compound & space group & method & result \\
\hline
tetragonal palladium platinum indium silicide Pd$_4$PtInSi & P4/mmm & DFT-r2SCAN & net magnetic moment μ 0.00 μB per atom \\
orthorhombic potassium sodium aluminum arsenide K$_2$NaAlAs$_2$ & Ibam & r²SCAN+rVV10 & theoretical band-gap energy 1.69 eV \\